Simulation summary

We ran r2SCAN+rVV10 on ordered PdTe1.5S0.5 [No. 186] and found that its mass density is 7.60 g/cm^3, its formation energy with respect to competing phases is 81 meV atom⁻¹, its cohesive energy of the solid is 3.51 eV atom⁻¹ and its density of states at the Fermi level is 0.38 per eV per atom.

We ran r2SCAN+U on NiCr2O7 [No. 15] and found that its mass density is 3.48 g/cm^3 and its formation energy with respect to competing phases is 20 meV atom⁻¹.

When Sb2SiO5 [No. 14] is calculated with r2SCAN, the mass density is 4.17 g/cm^3, the formation energy with respect to competing phases is 50 meV atom⁻¹ and the cohesive energy of the solid is 4.96 eV atom⁻¹.

When La3Ti2N6 [No. 139] is calculated with r2SCAN, the mass density is 6.19 g/cm^3, the formation energy with respect to competing phases is -62 meV atom⁻¹, the cohesive energy of the solid is 6.17 eV atom⁻¹ and the density of states at the Fermi level is 0.24 per eV per atom.

We ran r2SCAN+rVV10 on SrLaY2NiBi3S [No. 160] and found that its mass density is 7.25 g/cm^3, its formation energy with respect to competing phases is 81 meV atom⁻¹, its cohesive energy of the solid is 4.66 eV atom⁻¹ and its density of states at the Fermi level is 0.25 per eV per atom.

When K2Hf2O5 [No. 12] is calculated with r2SCAN, the mass density is 5.26 g/cm^3, the formation energy with respect to competing phases is 104 meV atom⁻¹ and the cohesive energy of the solid is 6.20 eV atom⁻¹.

When Ti2CrB6 [No. 191] is calculated with r2SCAN, the mass density is 4.73 g/cm^3, the formation energy with respect to competing phases is 12 meV atom⁻¹, the cohesive energy of the solid is 6.39 eV atom⁻¹ and the density of states at the Fermi level is 0.18 per eV per atom.

When Si31P2Se31S32 [P1] is calculated with vdW-DF3-opt2, the mass density is 3.13 g/cm^3 and the formation energy with respect to competing phases is 30 meV atom⁻¹.

When BiSc3Ge6Se12 [C2/m] is calculated with r2SCAN+rVV10, the mass density is 5.35 g/cm^3 and the cohesive energy of the solid is 4.07 eV atom⁻¹.

We ran r2SCAN on Y2Ge3S3Br3 [No. 162] and found that its mass density is 3.77 g/cm^3, its formation energy with respect to competing phases is 44 meV atom⁻¹ and its cohesive energy of the solid is 4.35 eV atom⁻¹.

When ScTaN2 [No. 194] is calculated with r2SCAN, the mass density is 9.83 g/cm^3, the cohesive energy of the solid is 7.26 eV atom⁻¹ and the density of states at the Fermi level is 0.007 per eV per atom.

When ZnBeSnSiN4 [Pc] is calculated with r2SCAN, the mass density is 5.42 g/cm^3, the formation energy with respect to competing phases is 30 meV atom⁻¹ and the cohesive energy of the solid is 4.74 eV atom⁻¹.

We ran r2SCAN+rVV10 on Rb4LiCuAl2P4 [No. 25] and found that its mass density is 3.15 g/cm^3 and its cohesive energy of the solid is 3.10 eV atom⁻¹.

When LaZr5N8 [No. 11] is calculated with r2SCAN, the mass density is 6.60 g/cm^3, the formation energy with respect to competing phases is 166 meV atom⁻¹, the cohesive energy of the solid is 6.66 eV atom⁻¹ and the density of states at the Fermi level is 0.20 per eV per atom.

We ran vdW-DF-cx on ScPo2 [No. 164] and found that its mass density is 8.24 g/cm^3, its formation energy with respect to competing phases is 80 meV atom⁻¹ and its density of states at the Fermi level is 0.55 per eV per atom.

We ran r2SCAN+rVV10 on Nd3As4Se3 [No. 6] and found that its mass density is 6.79 g/cm^3 and its density of states at the Fermi level is 0.15 per eV per atom.